Calculated properties

[MACE-MPA-0 (machine-learned potential)] L12 CrPt3 (Pm-3m), Ta substituting for Cr, 1 in 8: substitution energy = -1.8 eV
[SevenNet-0 (machine-learned potential)] Ga5Al3Sb8 (Cmm2, #35), Se_Sb center (next to 3 Al and 1 Ga), on 1 of 16 sublattice sites: substitution energy = -0.8 eV
[DFT-PBEsol] Sn8Ge3Si5 (Pm, #6), Bi_Sn center (site 7 of 8), on 1 of 16 sublattice sites: substitution energy = 0.7 eV
[DFT-HSE06] YbPdPb (P-62m, #189), Y_Yb center, on 1 of 9 sublattice sites (remark: doubtful: it includes the strain energy of another functional's geometry): substitution energy = -0.6 eV
[BEEF-vdW] Pb7S2Se3Te2 (P-1), O substituting for Se (site 1 of 2), 1 in 6 (remark: doubtful: it includes the strain energy of another functional's geometry): substitution energy = -0.5 eV
[DFT-HSE06] MgCN2 (Pnma, #62), O_N center (site 2 of 2), on 1 of 16 sublattice sites: substitution energy = -0.4 eV
[MACE-MPA-0 (machine-learned potential)] MgSn3 (I4/mmm, #139), In_Sn center (site 2 of 2), on 1 of 24 sublattice sites: substitution energy = 0.0 eV
[DFT-HSE06] B1 TaC, Na_Ta center, on 1 of 27 sublattice sites (remark: doubtful): substitution energy = 3.3 eV
[PET-OMat-S (machine-learned potential)] CoAlSi (P21/m, #11), Pd_Co center, on 1 of 12 sublattice sites: substitution energy = 0.5 eV
[rVV10] rhombohedral Sb2Te3 (R-3m, #166), Co_Sb center, on 1 of 14 sublattice sites: substitution energy = 0.9 eV
[DFT-PBEsol] hexagonal ZnTe (P63mc, #186), Sn_Te center, on 1 of 18 sublattice sites (remark: doubtful): substitution energy = 2.5 eV
[DFT-PBEsol] CaCrF5 (C2/c, #15), O_F center (site 2 of 3), on 1 of 20 sublattice sites: substitution energy = 1.9 eV
[OFR2] antiferrodistortive SrTiO3, Lu_Ti center, on 1 of 8 sublattice sites (remark: doubtful: it includes the strain energy of another functional's geometry): substitution energy = 2.5 eV
[DFT-r2SCAN] Sr2SnO4 (P42/ncm, #138), Pd_Sn center, on 1 of 4 sublattice sites: substitution energy = 4.2 eV
[r2SCAN+rVV10] WGe2 (I4/mmm, #139), Bi_W center, on 1 of 9 sublattice sites: substitution energy = 4.7 eV
[DFT (LDA)] Cs2Li3Br5 (C2/m, #12), Se_Br center (4-fold site), on 1 of 15 sublattice sites (remark: doubtful: it includes the strain energy of another functional's geometry): substitution energy = 3.1 eV
[DFT-r2SCAN] Cu2O3 (Fdd2, #43), Zn_Cu center, on 1 of 12 sublattice sites: substitution energy = -0.8 eV
[DFT-PBEsol] In8P4As3Sb (Cm), Sn substituting for In (site 7 of 8), 1 in 16: substitution energy = 0.8 eV
[DFT-PBEsol] BaNiSnGe2 (I4mm), Ag substituting for Ni, 1 in 5: substitution energy = 0.3 eV
[DFT-PBEsol] HfNi4Au (F-43m, #216), Co_Ni center, on 1 of 16 sublattice sites: substitution energy = 0.5 eV
[MACE-MPA-0 (machine-learned potential)] Nb2C (Pnma), Pb substituting for Nb (site 2 of 2), 1 in 16: substitution energy = 3.5 eV
[DFT-r2SCAN] In6Se3S5 (R3m, #160), N_S center (site 1 of 3), on 1 of 10 sublattice sites: substitution energy = 1.1 eV
[r2SCAN+rVV10+SOC] RaCdSbF (P4/nmm), Se substituting for Sb, 1 in 8 (remark: doubtful): substitution energy = -0.7 eV
[r2SCAN+D3(BJ)] In4Ga3Sb7 (I-4m2), Al substituting for Ga (site 2 of 2), 1 in 6 (remark: doubtful: it includes the strain energy of another functional's geometry): substitution energy = 0.0 eV